First-principles data

compound; system; method; reacting C-H distance at the transition state [Å]; reacting H-Ru distance at the transition state [Å]; reacting C-Ru distance at the transition state [Å]
bare Ru(0001) surface; "reaction Hf(NEtMe)4 → C12H31HfN4* + H* (by C-H scission; Hf(NEtMe)4 = tetrakis(ethylmethylamido)hafnium) at a full inhibitor layer of butanethiol (bound by BuSH → C4H9S* + ½ H2; 5.7 per nm²), less one molecule per cell,, 1.57 nm² supercell"; r2SCAN+rVV10; 1.71; 1.69; 2.42